Computed values

crystal	space group	method	formation enthalpy [eV/atom]
TiUF7	P2_1	r2SCAN+U	-3.87
Bi2Mg2Yb	P-3m1	r2SCAN+rVV10	-0.65
NpS2	Fm-3m	r²SCAN	-1.87
Y3Si2O8Cl	Pnma	r²SCAN	-3.51
Y2Ni4SnGe3	P-4m2	r²SCAN	-0.64
Al2PdSc3	P4/mmm	r²SCAN	-0.62
RbSrTiCl6	Cc	r2SCAN+U+rVV10	-2.29
Ga3TiZr4	Pmm2	r²SCAN	-0.48
Cu2YGe2	I4/mmm	r²SCAN	-0.55
Fe5B3	I4/mcm	r²SCAN	-0.24
Y2TiMnSi2	P-4m2	r²SCAN	-0.71
Ga2AuTi	P4/mmm	r²SCAN	-0.42
CsIF6	R-3	r²SCAN	-2.04
Ba3La3MgTe8	R-3m	r2SCAN+rVV10	-1.78
CuCoPu2O8	Cmmm	r2SCAN+U	-2.18
OsTlCsO4	I-4	r2SCAN+rVV10	-1.17
Sn2PtSr	Cmcm	r²SCAN	-0.81
FeMgGe2	Cmcm	r²SCAN	0.00
PdAu3In3Sn3	P3m1	r²SCAN	-0.27
TiAgZn2	P4/mmm	r²SCAN	-0.15
ScCeSrO4	Cmc2_1	r2SCAN+U	-3.63
Al3ZnCa	I-4m2	r²SCAN	-0.25
SrAlF5	C2/c	r²SCAN	-4.01
Au6Ca2Ba	Immm	r²SCAN	-0.71
MgRh3Zn4	P4/mmm	r²SCAN	-0.45
C16H12N2S3	P-1	r2SCAN+rVV10	0.02
TiAuZn4	P6/mmm	r²SCAN	-0.22
Sc8P3Te3S	R-3m	r²SCAN	-1.50
Ni5Mo	P-62m	r²SCAN	0.01
C17H13F4NO	P-1	r2SCAN+rVV10	-0.33
NbP3O9	Cc	r²SCAN	-2.31
NbHf4C5	I4/m	r²SCAN	-1.01